Calculated properties

r²SCAN predicts that GeMn3Ta2 (P63/mmc) has a calculated band gap Eg of 0.00 eV.